Computed values

r2SCAN+rVV10 run on w-Al₀.₇₅Sc₀.₂₅N with 12.5% Zr and 4.17% compensating vacancies on the cation sublattice, σ = 0, single SQS configuration, Al₂₈Sc₁₂Zr₆N₄₈ finished: mean Z* of Al normal to the c axis = 2.68 e, mean Z*∥(Al), parallel to c = 2.82 e, mean Z* of Zr normal to the c axis = 3.94 e, mean Z*∥(Zr), parallel to c = 4.51 e, mean Z* of Sc normal to the c axis = 3.07 e, mean Z*∥(Sc), parallel to c = 3.40 e
PBE0-D3(BJ)//ωB97X-D3(BJ) run on unimolecular decomposition of YOBr(g) to YBr(g) and O(g) (remark: not checked against measurements) finished: BDE at 0 K = 6.76 eV
r2SCAN+rVV10 run on hydrogen-terminated silicon (111) with one hydrogen atom on each outermost silicon atom, surface Si atom (bonded to 2 Si, and to 2 O of the adsorbate; 0.5 Å above the adsorbate-free surface's top heavy atom) beside intact adsorbed RuO4, adsorption density 0.87 nm⁻² (remark: at best metastable, as a reacted form is lower; a bond of the surface opens) finished: r(Si-Si) = 2.35 Å, minimum Si–O bond distance to the adsorbed species = 1.70 Å, distance from Si to its farthest bonded O neighbour in the adsorbate = 1.71 Å
PBE0-D3(BJ)//ωB97X-D3(BJ) run on polar dissociation of an isolated TiOBr molecule to TiO⁺ and Br⁻ by electron impact (remark: not checked against measurements) finished: minimum energy thermochemically required for the reaction at 0 K = 7.63 eV
r2SCAN ΔSCF on r2SCAN+rVV10 geometries run on hydroxyl-covered monoclinic ZrO₂(1̄11) with a bridging OH density of 4.5 × 10¹⁴ cm⁻², C atom (in C5H9O2; bonded to 2 O and C) of reacted tBuCOOH (split into C5H9O2 (on Zr) and H (on O)), adsorption density 0.75 nm⁻² (remark: not checked against measurements; other products may be lower; less sure, as electrons probably drifted into a level that the hole pulls down) finished: core-level C 1s binding-energy shift (relative to C bonded to 2 O and C in gaseous tBuCOOH) = -1.51 eV, final-state (screening) part of the C 1s shift (relative to C bonded to 2 O and C in gaseous tBuCOOH) = -1.77 eV
rev-vdW-DF2 run on the reaction BN* → B* + N* on Rh(211) finished: B-N bond length in the transition state (breaking bond) = 2.08 Å, ν‡ (magnitude of the imaginary frequency, fixed slab) = 109 cm^-1, net QTAIM charge on the adsorbate in the transition state = -0.27 e, ZPE difference between transition state and initial state = -0.03 eV
r2SCAN meta-GGA run on amorphous In-Ga-Zn-O (In:Ga:Zn = 10:1:1), O atom (bonded to 3 In; 3.33 Å from the defect) at an O vacancy holding one H (charge +1; as H on metal; the missing O was bonded to 3 In; nearest metals In at 1.8 Å, In at 2.2 Å, In at 2.3 Å, In at 3.2 Å and In at 3.6 Å) (remark: such values missed their lab check; a learned potential made the glass) finished: C_Q(¹⁷O) = 4.68 MHz, EFG asymmetry parameter η = 0.22
r2SCAN+rVV10 run on amorphous Si₄₀O₄₀N₁₈C₁₀H₁₄ cell representing SiOCN with 11 at.% H, reaction Si-N + HCl → Si-Cl + H-N of one molecule with one Si-N bond, attack at Si bearing 2 O and 2 N, one 1.81 Å bond chosen as representative, leaving N attached to 3 Si with its other bonds 106° and 127° from it (remark: the glass is a bond-switching model; rough, as the saddle's unstable mode wasn't resolved) finished: ΔE_ZPE at the TS (vs. free gas + empty glass) = 0.12 eV
DD-PBE0 on HSE06 geometries run on α-quartz silicon dioxide, Sc incorporated on the Si sublattice (ScSi), charge +1, spin 1, about C1 symmetry, nucleus: Si with 4 O at 1.61 to 1.66 Å, 1.66 Å from the atom with the most spin (remark: a lower, rearranged state exists; the isotropic part lacks core polarization) finished: isotropic HFCC of ²⁹Si = 20.2 MHz, anisotropic HF interaction constant b for ²⁹Si (defined by A∥ = a + 2b) = 0.53 MHz
r2SCAN+rVV10 run on Mo(110) (clean surface), reaction MoO2Cl2 → MoOCl2* + O* at a full inhibitor layer of thiophene (bound by thiophene → C4H4S*; 2.6 per nm²), A = 1.54 nm² per cell finished: QTAIM charge of the reacting O atom at the transition state = -1.13 e
r2SCAN on r2SCAN+rVV10 geometries run on fluorosilicate glass (SiOF) with 7% F (modelled as Si36F8O68), one H2O molecule, at one cell's bottleneck, in a ring of 10 Si and 10 O atoms, centred 2.37 Å from the nearest atom of the undisturbed glass, closest contact H to F 1.80 Å (remark: not checked against measurements; the glass is a bond-switching model) finished: ETS − E_gas for permeation (TS: highest point of the easiest path through the glass, gas: free-gas reference state) = -0.04 eV, migration barrier from the lowest-energy site to the highest saddle point on the most favorable path through the glass = 0.32 eV
RPBE on rescaled r2SCAN geometries run on platinum dialuminide (PtAl₂) (No. 225), one O atom captured by the Pt monovacancy, oxygen with 3 Al in its first coordination shell (remark: not checked against measurements; a lower, broken-up form of the interstitial isn't counted) finished: interstitial O–vacancy binding energy without zero-point correction (positive = attractive) = 2.16 eV, zero-point-corrected vacancy binding energy E_bind of interstitial O (ZPE from r2SCAN, positive when binding is favorable) = 2.17 eV